Simulation summary

formula & symmetry & system & functional & remark & result \\
\hline
a-InGaZnO (In:Ga:Zn = 1:1:2) with one O atom replaced by Cl & - & charge -1, as a chloride ion, with two electrons trapped near it, with Cl bonded to Zn at 2.52 Å, In at 2.59 Å, Zn at 2.65 Å, Zn at 2.82 Å & r²SCAN & a learned potential made the glass; in a larger cell the conduction band may take its electrons & highest defect-mode frequency in the harmonic, fixed-host approximation 257 cm-1; Bader charge on that Cl atom -0.68 e \\
the gas-phase dissociative ionization e⁻ + IrCp(N2) → IrCp⁺ + N2 + 2 e⁻ & - & - & B2GP-PLYP-D3(BJ)//ωB97X-D3(BJ) & not checked against measurements & thermodynamic threshold energy at 0 K 7.99 eV \\
amorphous SiO2 with 4.1 Si-CH3 per nm² & - & surface O atom (bonded to 2 Si, and to Ta of the adsorbate; 0.9 Å below the adsorbate-free surface's top heavy atom) beside intact adsorbed TaCl5, coverage 0.69 per nm² & HSE06 ΔSCF on r²SCAN+rVV10 geometries & its lab check passed, but had no case like this; one small patch, and a learned potential made the glass & O 1s core-electron binding energy (CEBE) from the adsorbate-free substrate's vacuum level on a scale anchored to one measured line 537.75 eV; XPS chemical shift of O 1s from the substrate component 0.48 eV \\
monoclinic HfO2 & - & interstitial F (F_i) & r²SCAN with HSE06 band edges & a lower state may be missing; the guest may have taken a host atom's site & most positive stable charge state 1 e \\
Ga–Kr pair (neutral atoms, isolated) & - & lowest electronic state found, positive if the Kr end is positive & scalar-relativistic r²SCAN & - & dipole moment at R = 0.6 Å 2.17 D; dipole moment at R = 0.7 Å 2.91 D; dipole moment at R = 0.8 Å 3.41 D; dipole moment at R = 0.9 Å 3.92 D; dipole moment at R = 1 Å 4.33 D; dipole moment at R = 1.1 Å 4.66 D \\
a-InGaZnO (In:Ga:Zn = 1:2:1) & - & O atom (neighbours Ga at 1.85 Å (which has 3 O), Ga at 1.91 Å (4 O), Ga at 2.04 Å (5 O); 2.05 Å from the defect) at an O vacancy holding one H (charge 0; as H on metal; the missing O was bonded to 2 Ga and 1 Zn; nearest metals Ga at 1.6 Å, Zn at 2.1 Å, Ga at 2.3 Å, Ga at 3.1 Å and Zn at 3.1 Å) & r²SCAN & not checked against measurements; a learned potential made the glass; this form is never the stable one in HSE06 & Fermi contact coupling A_iso of ¹⁷O -35.2 MHz; oxygen-17 principal hyperfine parameter A of smallest magnitude -26.3 MHz; intermediate-magnitude ¹⁷O A-tensor principal component -26.8 MHz; principal ¹⁷O HFCC (largest in magnitude) -52.5 MHz \\
Ga1 In1 O4 Zn1 & P2/m & interstitial N (N_i), with its cations ordered, in its lowest form at each charge & DD-r²SCAN & not checked against measurements & relaxation volume ΔV_rel of the 0 charge state 11.8 Å3 \\
Cl at the Σ3 symmetric tilt boundary with (111) boundary plane and [1-10] tilt axis in fcc Rh & - & one solute atom per 0.75 nm² & r²SCAN & this method missed its lab check & min E_seg vs. substitutional solute in bulk Rh (E_seg < 0: segregation favored) -0.12 eV \\
Si & Fd-3m & glide on (111) with slip vector 1/2[1-10], in the shuffle set & PBEsol on r²SCAN geometries & not checked against measurements & unstable stacking fault energy γ_usf with relaxation only normal to the slip plane 1479 mJ/m² \\
aqueous Si–Si hydrolysis of the silicon model cluster Si(SiH3)3–SiH3 & - & 3 further explicit waters, in pure water, direct path with no adduct & r²SCAN-D4/SMD//B3LYP-D4 & this method missed its lab check; the change with temperature is unreliable & log10 of the Eyring rate constant per bond (s⁻¹) in pure water at 80 °C -10.6; log10 of the Eyring rate constant per bond (s⁻¹) in pure water at 160 °C -7.6 \\
NiSi2 (fluorite, C1), Σ11 (113)[1-10] symmetric tilt GB, P on Si site & - & one solute atom per 0.72 nm² & PBEsol & not checked against measurements & segregation energy at the most stable site, relative to a substitutional site in bulk NiSi2 (negative = favorable segregation) -0.56 eV \\
clean Mo(110) surface & - & reaction MoO2Cl2 → MoOCl* + O* + Cl* (in which further bonds part too), 1.12 nm² cell & RPBE//r²SCAN+rVV10 & not checked against measurements; other bonds change too & ΔE_r for forming the adsorbed products from the non-interacting reactants -3.52 eV \\
the aqueous cleavage of the Si-N bond of SiF3-NHSiH3 (a cluster model of silicon nitride) by water (helped by ethylenediamine) & - & 3 further explicit waters, etchant at 1 mol/L, associative path & LC-ωPBE-D3(BJ)/SMD//B3LYP-D4 & this method missed its lab check; no saddle was found, so a constrained structure stands in for it; in ωB97M-V/SMD it lies below a neighboring minimum, so is no barrier from that side & ΔG of TS1 for Si-O bond formation at 25 °C with respect to the separate reactants 22.5 kJ/mol \\
the gas-phase dissociation B(allyl)Me2⁻ → BMe2⁻ + allyl & - & - & ωB97M-V//ωB97X-D3(BJ) & not checked against measurements; the ion is at best metastable & 0 K dissociation energy 3.06 eV \\
polar orthorhombic (Pca21) HfO2 with Yb on 12.5% of the cation sites and compensating vacancies on 3.12% of the O sites & - & stress-free, one quasi-random Hf28Yb4O62 cell, uniform polarization reversal through the tetragonal structure & r²SCAN+rVV10 & 4f levels left out & volume per cation site at the transition state 33.51 Å3; theoretical band-gap energy (at the transition state) 4.54 eV \\
gas-phase dissociation ZrCl3(NEtMe)⁺ → ZrCl3⁺ + NEtMe & - & - & ωB97M-V//ωB97X-D3(BJ) & not checked against measurements & 0 K dissociation energy 3.27 eV \\
Ga2O3 (amorphous) & - & Ga atom (bonded to 4 O at 1.81 to 1.93 Å) (the higher in coupling of 2 such), defect-free, quenched sample 2 & HSE06 on r²SCAN geometries & such values missed their lab check; a learned potential made the glass & ⁷¹Ga C_Q 23.2 MHz \\
pristine GaN(10-10) & - & surface Ga atom (bonded to 4 N, and to Hf of the adsorbate; 1.2 Å below the adsorbate-free surface's top heavy atom) beside the adsorbed product of the step HfCl4 → HfCl3* + Cl*, coverage 1.01 per nm² & PBEsol ΔSCF on r²SCAN+rVV10 geometries & its lab check passed, but had no case like this; its calibration, in a metal, may not carry over; the product may have lower forms & Ga 2p3/2 core-electron binding energy (CEBE) from the adsorbate-free substrate's vacuum level on a scale anchored to one measured line 1121.97 eV \\
Hf1 O4 Zr1 & Pc & O–O complex (O_i–O_i), polar orthorhombic phase, Hf and Zr in alternate (001) planes, charge +1, spin 1/2, about C1 symmetry, nucleus: O with 1 O at 1.32 Å, 2 Hf at 2.15 to 2.20 Å and 1 Zr at 2.82 Å, part of the defect, 1.32 Å from the atom with the most spin & HSE06 & this charge is never the stable one & isotropic part of the ¹⁷O hyperfine tensor -30.9 MHz; electron–nuclear dipolar coupling constant T for ¹⁷O (A∥ = A_iso + 2T) -60.2 MHz; electric quadrupole interaction constant eQV_zz/h of O-17 -14.9 MHz; EFG asymmetry parameter η 0.54; integrated spin magnetization in the atom's Voronoi volume 0.326 electrons; s-orbital spin population in the atom's PAW sphere 0.006 electrons \\
Ir(111)-supported W5 cluster & - & unreacted with the surface & PBEsol & the same calculation in r2SCAN+rVV10 missed its lab check & energy of the heaped or upright form less the flat-lying form 1.22 eV \\
amorphous TiO2 with 4.1 OH per nm² & - & full inhibitor layer of bis(dimethylamino)dimethylsilane (bound by SiMe2(NMe2)2 + H* → SiC4H12N* + C2H7N), 1.46 nm² cell, 2.0 molecules per nm² & r²SCAN+rVV10 & one patch of a glass that a learned potential made & widest opening diameter with the most weakly bound molecule removed 7.4 Å; van der Waals footprint of the molecules as a fraction of the surface area 0.75; D_max of the openings in the layer 4.2 Å; mean top-atom height of the adsorbed molecules above the surface 3.3 Å \\
gas-phase ion-pair formation e⁻ + BMeBr → BBr⁻ + CH3⁺ + e⁻ & - & - & PBE0-D3(BJ)//ωB97X-D3(BJ) & not checked against measurements & thermodynamic threshold energy at 0 K 12.74 eV \\
subsurface interstitial N under the Si-terminated C54-TiSi2(111) surface & - & axes a < b < c, 1.5 N atoms/nm², most stable site 2.15 to 4.3 Å deep & rev-vdW-DF2 & the clean surface is partly reconstructed & ν_min(N) (lowest of 3 modes, fixed host) 337 cm-1; frequency ν of the second stiffest of the three localized N modes with the host held fixed 505 cm-1; N vibrational frequency (highest of three modes, frozen lattice) 652 cm-1 \\
interstitial H in a stack with an a-HfO2 dielectric and Pt(111) top and bottom electrodes & - & 8.9 Å from the electrode's outer plane at interface 1, in the amorphous HfO2, 9.9×10¹³ per cm² & HSE06 & one site in one model; the charge is unsure; run without spin & charge state q(E_F = E_F,electrode) 1 e \\
V_O defect in amorphous Ga-Zn oxide, Ga/Zn = 1/2 & - & 156-atom sample no. 4 & DD-PBE0 & a learned potential made the glass; not checked against measurements & CTL (+2/0) depth from the CBM, most stable site at each charge 0.55 eV \\
planar-constrained hexagonal h-Al0.75Sc0.25N doped with Hf on 12.5% of cation sites and charge-balanced by 4.17% cation vacancies & - & stress-free, one quasi-random Al28Sc12Hf6N48 cell & r²SCAN+rVV10 & - & ECN(Al) 4.3; mean bond length at Al sites 1.964 Å; ECN(Hf) 4.7; mean bond length at Hf sites 2.086 Å; ECN(Sc) 4.7; mean bond length at Sc sites 2.112 Å \\
non-crystalline In-Ga oxide of metal composition In:Ga = 1:5 & - & O atom (bonded to 1 In and 2 Ga; 1.68 Å from the defect) at an O vacancy (charge +2; the missing O was bonded to 1 In and 3 Ga; nearest metals In at 2.0 Å, Ga at 2.2 Å, Ga at 2.4 Å, Ga at 2.8 Å and Ga at 3.3 Å) & r²SCAN & such values missed their lab check; a learned potential made the glass; includes a lasting rearrangement of the glass & C_Q(¹⁷O) 6.20 MHz; EFG asymmetry parameter η 0.36 \\
4H-SiC & - & Cu replacing Si (CuSi), on the hexagonal site of Si, net spin 2 μB at charge -1 and 1 μB at charge -2 & DD-r²SCAN & such values missed their lab check & E_em for electron capture at q = -1 (vertical, if radiative) 1.17 eV; vertical excitation energy from the defect level to the CBM, initial charge state -2 1.73 eV; vertical emission energy for radiative capture of a hole by the defect in charge state -2 1.77 eV; optical ionization energy (vertical) for hole detrapping from charge -1 2.33 eV \\
Ge(100)-2×1 saturated with one OH and one H per dimer (OH groups aligned on one side of the row) & - & band of the Ge-O stretch of OH bonded to Ge (2 modes per cell) at the reacting site before the step O-H* + HfCl4 → O-HfCl3* + HCl, 1.3 nm² cell & rev-vdW-DF2 & - & mean length of the bonds involved in the stretch 1.823 Å \\
breakup of adsorbed SiOC(CF3)(CHC(CF3)(O)) into surface-bound hfac and one Si adatom on the ruthenium (0001) surface & - & hfac: hexafluoroacetylacetonate & harmonic transition-state theory on optB88-vdW//rev-vdW-DF2 & the same calculation in rev-vdW-DF2 missed its lab check on barriers & log10 of the rate constant of the forward reaction in s⁻¹ at 200 °C 8.2; log10 of the rate constant of the forward reaction in s⁻¹ at 300 °C 9.0; log10 of the rate constant of the forward reaction in s⁻¹ at 400 °C 9.6; common logarithm of the rate constant of the back reaction in s⁻¹ per site, at 300 °C and unit coverages 8.9 \\
gaseous V(NH2)3⁻ & - & anion of: triamidovanadium & ωB97M-V//ωB97X-D3(BJ) & - & ground-state multiplicity 4 \\
Hf0.5Zr0.5O2:Ga (6.25 cat%) in the monoclinic P21/c phase with compensating V_O on 1.56% of sites & - & clamped to the polar phase's (001) plane at +1% biaxial strain, in its own lowest orientation, one quasi-random Hf15Zr15Ga2O63 cell & r²SCAN & not checked against measurements & energy difference from the polar Pca2_1 film, E − E_film(Pca2_1) -50.6 meV per formula unit \\